| crystal | symmetry | case | theory | result |
|---|---|---|---|---|
| In2Te5 | I4/m | - | r2SCAN+rVV10 | compression modulus 22 GPa |
| Cs2SiI6 | Fm-3m | interstitial H | r2SCAN, against HSE06's band edges | donor level below the CBM 0.33 eV; deepest defect level measured from the nearest band edge 0.33 eV; E_f(H_i⁺, E_F = E_VBM) 0.32 eV |
| Ta₂MoTe₂ | I4/mmm, No. 139 | - | r2SCAN+rVV10 | mass per unit volume 10.79 g/cc; signed distance to the hull of all other phases (positive above) 108 meV per atom; E_coh 5.77 eV atom⁻¹; density of states at the Fermi level 0.27 per eV per atom |
| Zr₁₉N₂₀ | P2₁/m, No. 11 | - | r2SCAN | net magnetization 0.00 μB per atom |
| Na₂SiAs₂ | Ibam, No. 72 | - | r2SCAN+rVV10 | compression modulus 31 GPa |
| Sc₂ZrTaOs₄ | P4/mmm, No. 123 | (103) surface plane | r2SCAN | workfunction 3.55 eV |
| ZnBe₃Te₄ | Pmn2₁, No. 31 | - | r2SCAN+rVV10 | mass per unit volume 5.27 g/cc; signed distance to the hull of all other phases (positive above) 12 meV per atom; E_coh 3.39 eV atom⁻¹ |
| MgIn₂S₄ | Pnma, No. 62 | - | DD-r2SCANH with spin-orbit coupling | offset of the lowest direct gap above the band gap computed with DD-r²SCANH 0.00 eV |
| Re₂Au₇Al₂Si₂ | I4/mmm, No. 139 | - | r2SCAN | shear modulus of elasticity 62 GPa; Young's modulus (Y) 166 GPa |
| Sr3Ca4Cd4Sb4Te5 | R-3m | - | r2SCAN+rVV10 | net magnetization 0.00 μB per atom |
| Sr₅Pt₂CuAgSb₄Cl₂ | P2/m, No. 10 | - | r2SCAN+rVV10 | shear modulus of elasticity 27 GPa; Young's modulus (Y) 69 GPa |
| BaLaMgNbO₆ | R3, No. 146 | - | r2SCAN | V/N 13.2 Å³ per atom |
| Ba7B30 | P4/mmm | - | r2SCAN | weighted surface energy γ̄ (Wulff shape) 0.60 J/m2; dominant facet family's share of the equilibrium crystal shape (ECS) area 78 %; Wulff shape elongation 1 |
| Ba₄Mn₄CrO₃(PO₄)(P₂O₇)₃ | P1, No. 1 | - | r2SCAN+U | mass per unit volume 4.18 g/cc; signed distance to the hull of all other phases (positive above) 25 meV per atom |
| Ga2AlGe3As3O18 | P42nm | - | r2SCAN+rVV10 | DOS effective mass of electrons m_de 0.30 m₀; hole density-of-states effective mass 1.45 m₀; minimum CB to CB+1 separation ΔE_min around the CBM 0.24 eV; minimum directional electron effective mass 0.27 m₀; maximum directional electron effective mass 0.32 m₀; energy separation between the CBM and the opposite-spin conduction band edge 0.00 eV |
| CuAlBPN₄ | I4̄, No. 82 | - | r2SCAN | V/N 8.6 Å³ per atom |